Calculated properties

Task: estimate the PBEsol result for MgY2Rh2 (Immm) (pressurized to 6 GPa) (remark: without LO-TO splitting).
Answer: highest-frequency Γ mode without LO–TO splitting 354 1/cm